With r2SCAN, we obtain for the full screw dislocation in GaP in F-43m (Burgers vector 1/2⟨110⟩, line along ⟨110⟩, core structure: glide set, reconstructed with a double period, dipole array with cores 19 Å apart) (remark: not checked against measurements) a minimum Ga-P bond length in the core of 2.30 angstrom, a largest Ga–P bond distance in the core region of 2.52 angstrom, a P–P bond distance in the core of 2.30 angstrom and a Ga–Ga bond distance in the core of 2.62 angstrom.